DFT results

According to GW (G0W0@PBEsol), Ga2SeS (space group P-6m2) has a theoretical direct band gap of 2.171 eV.

At the EAM (force field) level, W2Ta3Ni (space group P4/mmm) shows a volume of 16.1 Å³/atom.

At the DFT (r2SCAN) level, Na6CrFeSi2C2O14 (space group Pm) (+0.75% shear strain between [010] and [100]) (remark: not the ground state) shows a magnetic moment of 0.31 μB per atom.

According to hybrid DFT (HSE06), NpSbTe (space group P4/nmm) has a magnetic moment of 1.32 μB per atom.